Computed values

Crystal	System	Theory	Remark	Nuclear quadrupole coupling constant C_Q of ¹⁷O [MHz]
low-density amorphous InGaZnO₄ (5.53 g/cm³)	O atom (bonded to 3 In and 1 Zn; 2.91 Å from the defect) at an O vacancy holding one H (charge -1; as H on metal; the missing O was bonded to 3 In and 1 Ga; nearest metals Zn at 1.4 Å, In at 1.8 Å, In at 2.3 Å, Ga at 3.0 Å and Ga at 3.5 Å)	LAK on r²SCAN geometries	such values missed their lab check; a learned potential made the glass; metals trap two of the electrons, and in HSE06 such forms are almost never as stable as charge +1; includes a lasting rearrangement of the glass	3.32